First-principles data

BaLa$_{2}$O$_{4}$ (Fd$\bar{3}$m, cubic) was studied in DFT-HSE06, where its calculated band gap equals 4.86 eV.